First-principles data

Q: What does r2SCAN with half a core hole give for an O atom (neighbours Zn at 1.89 Å (which has 4 O), Ga at 1.97 Å (4 O), In at 2.37 Å (6 O), In at 2.37 Å (6 O); 1.89 Å from the defect) at an O vacancy (charge 0; the missing O was bonded to 1 In and 2 Ga; nearest metals Ga at 1.6 Å, Ga at 1.8 Å, In at 2.3 Å, Zn at 2.9 Å and Zn at 3.0 Å) in amorphous InGaZnO4 (1 eV broadening, energy scale calibrated to ZnO's measured peak) (remark: not checked against measurements; a learned potential made the glass)?
A: The peak absorption cross section at the oxygen K edge (1st peak out of 4) is 1.18 Mb, the O K-edge XANES peak height (absolute cross section, 2nd of 4 peaks) is 0.70 Mb, the O K-edge XANES peak cross-section (peak 3 of 4) is 0.92 Mb and the O K-edge absorption cross section at the 4th of 4 peaks is 0.43 Mb.